First-principles data

Calculations on MgCdZn2S4 in Cm with r²SCAN yield a cell parameter a of 13.06 Å, a lattice parameter b of 3.928 Å, a unit-cell parameter c of 6.864 Å, a D_calc of 3.788 g/cm³, a nearest-neighbor distance averaged over all atoms of 2.374 Å and a ∠(a, c) of the conventional cell of 99.77 deg.

With HSE, we obtain for SiSn in P-6m2 a cell parameter a of 4.227 Å, a unit-cell parameter c of 6.978 Å, a D_calc of 4.516 g/cm³, a nearest-neighbor distance averaged over all atoms of 2.483 Å, a shortest center-to-vertex distance in the Si coordination polyhedron of 2.368 Å and a d_max from Si to its first coordination shell of 2.597 Å.

Calculations on Si7C in Pmm2 (+2.4% uniaxial strain along [010]) with r²SCAN yield a cell parameter a of 3.623 Å, a lattice parameter b of 7.528 Å, a unit-cell parameter c of 5.123 Å, a D_calc of 2.479 g/cm³, a nearest-neighbor distance averaged over all atoms of 2.147 Å and a shortest center-to-vertex distance in the Si coordination polyhedron of 1.949 Å.

Calculations on KNaTl2I4 in P2/m (uniaxial [100] strain of -1.5%) with r²SCAN yield a cell parameter a of 8.334 Å, a lattice parameter b of 4.894 Å, a unit-cell parameter c of 8.623 Å, a D_calc of 4.892 g/cm³, a nearest-neighbor distance averaged over all atoms of 3.398 Å and a shortest center-to-vertex distance in the Na coordination polyhedron of 3.324 Å.

With r²SCAN, we obtain for BaLaNi2As2 in P-3m1 a cell parameter a of 4.147 Å, a unit-cell parameter c of 8.959 Å, a D_calc of 6.764 g/cm³ and a nearest-neighbor distance averaged over all atoms of 2.686 Å.

Calculations on Y4CSeS2 in P2/m with r²SCAN yield a cell parameter a of 6.709 Å, a lattice parameter b of 3.841 Å, a unit-cell parameter c of 6.850 Å, a D_calc of 5.080 g/cm³, a nearest-neighbor distance averaged over all atoms of 2.648 Å and a ∠(a, c) of the conventional cell of 109.0 deg.

With HSE, we obtain for In2AlPSb2 in Imm2 a cell parameter a of 4.349 Å, a lattice parameter b of 4.396 Å, a unit-cell parameter c of 18.59 Å, a D_calc of 4.963 g/cm³, a nearest-neighbor distance averaged over all atoms of 2.634 Å and a mean P–neighbor distance (4 nearest neighbors) of 2.549 Å.

When Nb2C (hexagonal) is measured, the density is 7.8 g/cm³ (298 K). With r²SCAN, we obtain for niobium hemicarbide in Pnnm a cell parameter a of 4.940 Å, a lattice parameter b of 5.527 Å, a unit-cell parameter c of 3.078 Å, a D_calc of 7.817 g/cm³ and a nearest-neighbor distance averaged over all atoms of 2.171 Å.

Calculations on MgLaSc2Pt2 in C2/m with GGA-PBEsol yield a cell parameter a of 8.133 Å, a lattice parameter b of 4.712 Å, a unit-cell parameter c of 6.645 Å, a D_calc of 8.390 g/cm³, a nearest-neighbor distance averaged over all atoms of 2.801 Å and a mean La–neighbor distance (14 nearest neighbors) of 3.366 Å.

Calculations on zinc titanium nitride in P3m1 with r²SCAN yield a cell parameter a of 3.065 Å, a unit-cell parameter c of 5.201 Å, a D_calc of 5.543 g/cm³, a nearest-neighbor distance averaged over all atoms of 1.981 Å and a mean Ti–neighbor distance (6 nearest neighbors) of 2.090 Å.

Calculations on TiAg2 in P6/mmm with r²SCAN yield a cell parameter a of 4.658 Å, a unit-cell parameter c of 2.704 Å, a D_calc of 8.616 g/cm³ and a nearest-neighbor distance averaged over all atoms of 2.694 Å.

With HSE, we obtain for MgHgZn2Se4 in P-4m2 (-3% (001) biaxial strain) a cell parameter a of 4.026 Å, a unit-cell parameter c of 12.26 Å, a D_calc of 5.615 g/cm³, a nearest-neighbor distance averaged over all atoms of 2.497 Å, a shortest center-to-vertex distance in the Mg coordination polyhedron of 2.553 Å and a d_max from Mg to its first coordination shell of 2.553 Å.